Formula, System, Method, Remark, "E_f from the H-passivated site, q = +1 [eV]", "E_f from the H-passivated site, q = 0 [eV]", "E_f from the H-passivated site, q = -1 [eV]"
interface model 2 of SiO2 on Si(111), "Si dangling bond (backed by three Si, a centre of the Pb family) near the interface, depth 1.1 Å in Si at interface 2, EF at the Si valence-band maximum, relative to isolated H2 molecules", r2SCAN meta-GGA, one site in one model; not checked against measurements, 1.23, 1.12, 1.86